Computed values

| formula | system | theory | remark | energy above the polar Pca2_1 film [meV per formula unit] |
|---|---|---|---|---|
| Er-doped m-Hf0.5Zr0.5O2 (P21/c), 6.25 cat% Er, with 1.56% compensating O vacancies | ε_xx = ε_yy = +2% referred to the polar phase's (111) plane, this phase's own lowest-energy orientation, one SQS realization, Hf15Zr15Er2O63 | HSE06 on r²SCAN+rVV10 geometries | not checked against measurements | 1.8 |
| O-deficient monoclinic HfO2 (P21/c) with 3.12% of O sites vacant and uncompensated | epitaxially constrained to the polar phase's +2% biaxially strained (111) plane, in its own most stable orientation, Hf32O62 cell | DFT-LDA | not checked against measurements | -12.7 |
| Ba-doped m-Hf0.5Zr0.5O2 (P21/c), 6.25 cat% Ba, with 3.12% compensating O vacancies | ε_xx = ε_yy = -2% referred to the polar phase's (111) plane, this phase's own lowest-energy orientation, one SQS realization, Hf15Zr15Ba2O62 | HSE06 on r²SCAN+rVV10 geometries | not checked against measurements | 12.2 |
| polar orthorhombic Hf0.5Zr0.5O2 (Pca2₁) with N on 3.12% of anion sites, charge-compensated by vacancies on 1.56% of O sites | ε_xx = ε_yy = +2% referred to the polar phase's (111) plane, this phase's own lowest-energy orientation, one SQS realization, Hf16Zr16O61N2 | HSE06 on r²SCAN+rVV10 geometries | not checked against measurements | 0.0 |
| titanium-doped Hf0.5Zr0.5O2 in the polar Pca2_1 phase, Ti on 12.5% of cation sites | ε_xx = ε_yy = +2% referred to the polar phase's (111) plane, this phase's own lowest-energy orientation, one SQS realization, Hf14Zr14Ti4O64 | r2SCAN meta-GGA | not checked against measurements | 0.0 |
| Er:HfO2 in the antipolar Pbca phase, 6.25 cation% Er, with compensating V_O on 1.56% of O sites | ε_xx = ε_yy = +2% referred to the polar phase's (111) plane, this phase's own lowest-energy orientation, one SQS realization, Hf30Er2O63 | HSE06 on r²SCAN+rVV10 geometries | not checked against measurements | -6.4 |
| polar Pca2₁ ZrO2 containing Ga on 6.25% of cation sites together with compensating O-site vacancies on 1.56% of O sites | ε_xx = ε_yy = +1% referred to the polar phase's (111) plane, this phase's own lowest-energy orientation, one SQS realization, Zr30Ga2O63 | r²SCAN+rVV10 | not checked against measurements | 0.0 |
| Ba-doped tetragonal (P42/nmc) Hf0.5Zr0.5O2 with Ba on 3.12% of cation sites and compensating vacancies on 1.56% of O sites | ε_xx = ε_yy = -2% referred to the polar phase's (001) plane, this phase's own lowest-energy orientation, one SQS realization, Zr16Hf15BaO63 | r²SCAN+rVV10 | this method missed its lab check; the tetragonal cell is distorted, and is tetragonal only on average | 42.2 |
| monoclinic (P21/c) ZrO2 with Ce on 12.5% of the cation sites | clamped to the polar phase's (111) plane at +2% biaxial strain, in its own lowest orientation, one quasi-random Zr28Ce4O64 cell | DFT (PBEsol) | not checked against measurements | -1.1 |
| polar Pca2₁ ZrO2 containing Sc on 12.5% of cation sites together with compensating O-site vacancies on 3.12% of O sites | ε_xx = ε_yy = 0% referred to the polar phase's (001) plane, this phase's own lowest-energy orientation, one SQS realization, Zr28Sc4O62 | DFT-LDA | not checked against measurements | 0.0 |
| polar Pca2₁ Hf0.5Zr0.5O2 with cation-site fractions of 6.25% Al and 6.25% Ta | ε_xx = ε_yy = -2% referred to the polar phase's (001) plane, this phase's own lowest-energy orientation, one SQS realization, Hf14Zr14Al2Ta2O64 | r²SCAN+rVV10 | not checked against measurements | -13.8 |
| Er-doped tetragonal (P42/nmc) ZrO2 with Er on 6.25% of cation sites and compensating vacancies on 1.56% of O sites | ε_xx = ε_yy = 0% referred to the polar phase's (001) plane, this phase's own lowest-energy orientation, one SQS realization, Zr30Er2O63 | HSE06 on r²SCAN+rVV10 geometries | the same calculation in r2SCAN+rVV10 missed its lab check | 15.2 |
| polar Pca2₁ HfO2 containing La on 12.5% of cation sites together with compensating O-site vacancies on 3.12% of O sites | ε_xx = ε_yy = 0% referred to the polar phase's (111) plane, this phase's own lowest-energy orientation, one SQS realization, Hf28La4O62 | r2SCAN meta-GGA | not checked against measurements | 0.3 |
| Sn-doped Pbcn HfO2 (6.25 cat.% Sn) | ε_xx = ε_yy = -2% referred to the polar phase's (001) plane, this phase's own lowest-energy orientation, one SQS realization, Hf30Sn2O64 | DFT (PBEsol) | not checked against measurements | 6.6 |
| monoclinic (P21/c) HfO2 with Y on 6.25% of the cation sites and compensating vacancies on 1.56% of the O sites | clamped to the polar phase's (001) plane at -3% biaxial strain, in its own lowest orientation, one quasi-random Hf30Y2O63 cell | r2SCAN meta-GGA | not checked against measurements | -38.3 |
| Be-doped m-HfO2 (P21/c), 3.12 cat% Be, with 1.56% compensating O vacancies | ε_xx = ε_yy = +2% referred to the polar phase's (001) plane, this phase's own lowest-energy orientation, one SQS realization, Hf31BeO63 | DFT (PBEsol) | not checked against measurements | -95.2 |